Within r²SCAN, Y2O2BrCl [R3m] is found to have a cell volume per atom of 20.8 Å3/atom.

Within r2SCAN+rVV10, La1 Ni2 Si2 [I4/mmm] is found to have a cell volume per atom of 16.1 Å3/atom.